CrGa₂AlO₆ (R3), neutral V_Ga defect (site 2 of 2), 40-site supercell, all Δμ = 0 relative to the elemental phases | DFT-PBEsol | formation energy E_f 4.13 eV
Y₂SSeH₂ (P3̄m1), neutral S_Se defect, 54-site supercell, all Δμ = 0 relative to the elemental phases | DFT-PBEsol | formation energy E_f -0.38 eV
Sc₂Zn₂O₅ (R3m), neutral V_O defect (site 1 of 5), 36-site supercell, all Δμ = 0 relative to the elemental phases | DFT-PBEsol | formation energy E_f 5.91 eV
Y3Co7Ni2 (C2/m), neutral Y-on-Ni antisite, 36-atom cell, from the pure elements | DFT-PBEsol (remark: doubtful: it relaxed to a cell whose proportions differ from the given one's by over 8%) | formation energy E_f 1.32 eV
Ba₃MgTaNbO₉ (P3m1), neutral Nbᵢ defect, 30-site supercell, all Δμ = 0 relative to the elemental phases | DFT (r2SCAN) | formation energy E_f 6.87 eV
MgCdZn₆O₈ (P3m1), neutral V_Zn defect (site 2 of 2), 32-site supercell, all Δμ = 0 relative to the elemental phases | r²SCAN+D3(BJ) | formation energy E_f 6.28 eV
NaZr2TiF11 (C2/m), neutral O interstitial, 30-atom cell, from the pure elements | DFT-PBEsol | formation energy E_f -5.14 eV
TaMo₂CN₂ (P6̄m2), neutral V_Mo defect, 24-site supercell, all Δμ = 0 relative to the elemental phases | PET-OMat-S (machine-learned potential) | formation energy E_f 3.12 eV
Ca₄IrCu (C2/c), neutral Ca_Cu defect, 24-site supercell, all Δμ = 0 relative to the elemental phases | DFT (LDA) (remark: doubtful: it includes the strain energy of another functional's geometry) | formation energy E_f 0.73 eV
clinopyroxene NaInGe₂O₆, neutral V_Ge defect, 40-site supercell, all Δμ = 0 relative to the elemental phases | MACE-MPA-0 (machine-learned potential) | formation energy E_f 8.90 eV
YCuF₆ (R3̄), neutral Y_Cu defect, 32-site supercell, all Δμ = 0 relative to the elemental phases | DFT-PBEsol | formation energy E_f -10.38 eV
CsAgZrF₆ (P312), neutral V_Cs defect, 54-site supercell, all Δμ = 0 relative to the elemental phases | DFT (LDA) (remark: doubtful: it includes the strain energy of another functional's geometry) | formation energy E_f 6.05 eV